Simulation summary

Calculations on the second intermediate in the aqueous cleavage of the In-P bond of In(OH)2(H2O)-PH2 (a cluster model of InP) by HF (4 further explicit waters, etchant at 1 mol/L, a path on which the metal first binds the new group; at this point: with the bond whole and a new group other than water on the metal) with ωB97M-V/SMD//B3LYP-D4 yield a Wiberg bond index of the In–P bond to the leaving group of 0.42, a central In atomic charge (IAO) of 1.48 e, a partial charge on the leaving phosphorus from intrinsic atomic orbital analysis of 0.19 e and a Wiberg bond order (WBO) of the new indium–fluorine bond of 0.37.